DFT results

ordered Ba0.5Sr0.5O (110) (space group No. 123), d_slab = 13.6 Å by HSE06@PBE => electron affinity 0.99 eV
In3As2Sb (space group No. 6) by PBE => lattice constant a 7.763 Å, lattice constant b 4.485 Å, lattice constant c 10.97 Å
SiS2-type beryllium bromide, neutral Be vacancy (V_Be), supercell of 30 atoms by r2SCAN+D3(BJ) => net spin moment of the cell 2 μB, largest spin moment on one atom 0.427 μB
Si5C, (11-20) film, ≈7-Å-thick layer, film plane {110} in the underlying cubic frame, outermost Si exchanged for Sn by revPBE => work function 4.19 eV
CuPt-ordered Ga2PAs (space group R3m), (11-20) surface, 7.8 Å film by PBE => calculated smallest direct gap 1.668 eV; vs experiment: GaP0.5As0.5 (alloy, F-43m): smallest direct gap = 2.04 eV (polycrystal, 1e+17 carriers per cm³, 300 K, electroreflectance)
BiSbS3 (space group No. 5), neutral S vacancy (V_S) (next to 1 Bi and 1 Sb), pure-element reservoirs, 30-atom supercell by rSCAN (remark: doubtful: it includes the strain energy of another functional's geometry) => formation energy 0.88 eV
Pt (space group Fm-3m) by rev-vdW-DF2 (remark: doubtful) => density of states within about 0.4 eV of the Fermi level 1.542 states/eV per atom
yttrium orthoaluminate (YAlO3) (space group No. 167), (11-20) surface plane, d_slab = 7.9 Å by PBEsol => mean distance to the nearest neighbour 1.930 Å, distance between the film's outermost nuclei 7.138 Å, shortest distance between two atoms 1.824 Å
Mg2CdO3 (space group C2/m), (100) surface, 13.2 Å film by revPBE => electron affinity 2.53 eV
ZrNb2CN2 (010) (space group No. 71), d_slab = 9.0 Å by r2SCAN+rVV10 (remark: doubtful: the k-mesh, or the interpolation on it, may be too coarse) => density of states within about 0.2 eV of the Fermi level 0.427 states/eV per atom
ordered GeS0.5Te0.5 (space group No. 11) by LDA => formation energy -0.17 eV per atom
CoNiGe2 (010) (space group No. 26), d_slab = 6.0 Å by LDA => density of states within about 0.2 eV of the Fermi level 0.485 states/eV per atom
TaNb3C3 (space group No. 160), Mo at the Nb position (Mo_Nb) (site 2 of 3), +1.5% biaxial strain in the (0001) plane (indexed on the ordered cell), 1 in 12 by r2SCAN+SOC => density of states within about 0.4 eV of the Fermi level 0.338 states/eV per atom
ordered PtS0.4Se1.6 (space group No. 164), Bi at the Se position (Bi_Se) (site 2 of 4), sublattice concentration 1/32 by r2SCAN+D3(BJ)-ATM (remark: doubtful: it relaxed to a cell whose proportions differ from the given one's by over 8%) => density of states within about 0.4 eV of the Fermi level 0.166 states/eV per atom
PbO-type iron telluride, sheet, 1 layer thick by PBE+D3(BJ) => cleavage energy 0.59 J/m²
Cu (space group Fm-3m), (001) surface, 7.1 Å film by PBE (remark: doubtful: it includes the strain energy of another functional's geometry) => surface energy 1.48 J/m²; vs experiment: Cu (Fm-3m): mean surface energy = 1.7 J/m² (approximate, solid-vapour)